G0W0@r²SCAN (with r²SCAN's spin-orbit coupling added) run on TlSeH (P4/nmm) finished: computed G0W0+SOC direct band gap = 2.03 eV, computed ΔE_g (direct minus fundamental, SOC-corrected G0W0) = 0.28 eV
r²SCAN+rVV10 run on CaAc2Te7 (Cmcm) finished: V/N = 34 A^3/atom
PBEsol, quasi-harmonic to first order run on Zr5Ir3N (P63/mcm) finished: α_L (directional mean, 300 K, PBEsol) = 8.8 ppm/K, average linear thermal expansion coefficient from 300 to 1000 K calculated with PBEsol = 9.4 ppm/K, mode-averaged Grüneisen parameter at room temperature calculated with the PBEsol functional = 2.20, (∂P/∂T)_V at room temperature from PBEsol = 5.13 MPa/K
DD-r²SCANH with spin-orbit coupling run on SnNaBr3 (R3c) finished: computed bandgap energy = 3.7 eV
r2SCAN run on Al2CuNi (Fm-3m) finished: transport spin polarization (negative if minority spins dominate) = 0.0 %, smallest principal value of the plasma frequency tensor = 7.23 eV, free-carrier plasma frequency along the direction where it is highest = 7.23 eV, average product of resistivity and electron mean free path (ρ × λ) = 9.9 10⁻¹⁶ Ω m², resistivity times electron mean free path along the axis where the product is smallest = 9.9 10⁻¹⁶ Ω m², resistivity scaling figure of merit ρ_0 × λ (worst axis) = 9.9 10⁻¹⁶ Ω m²
r²SCAN+D4 run on TaNbSe2Cl2 (P3m1) finished: formation energy per atom = -1.3 eV per atom
HSE06+D3 run on GaNH2 (P3m1) finished: V/N = 10 A^3/atom
optB86b-vdW run on SnGeF4 (C2) finished: net magnetization = 0.0 Bohr magnetons per atom
HSE06, of the electrons alone, at long wavelengths run on BiTlCs2F6 (Fm-3m) finished: birefringence magnitude = 0.000, n = 1.600
r²SCAN+rVV10 run on SnTiTe (P4/nmm) finished: D_calc = 7.31 g/cm³, cohesive energy = 4.08 eV per atom, total DOS at the Fermi energy = 0.344 per eV per atom
Boltzmann equation in PET-OMat, on a structure that the potential relaxed and DFT didn't run on YbNaSb (F-43m), temperature: 300 finished: fractional contribution of the wave-like channel to κ_ph at room temperature from the BTE using a machine-learning potential (MLP) = 1 %, four-phonon scattering rate normalized to the total rate for heat-carrying phonons at room temperature (BTE with MLP force constants) = 12 %, phonon mean free path at 50% cumulative lattice thermal conductivity at room temperature (BTE, machine-learning potential) = 108.5 nm
r2SCAN run on GaY3S6 (Cmc21) finished: ion-clamped dielectric constant = 5.95, lowest optical phonon frequency at Γ = 83 cm^-1, wavenumber of the highest vibrational mode at the Brillouin zone center with TO–LO splitting = 386 cm^-1, mean polar phonon frequency = 195 cm^-1